Calculated properties

crystal	symmetry	case	functional	local moment on the chromium atoms nearest the surface [μ_B]
CuZnCr4Se8	F-43m	(110) surface, ending in half a plane of Se over half a plane of Cr, half a plane of Se and CuZnCr2Se4	r²SCAN	2.80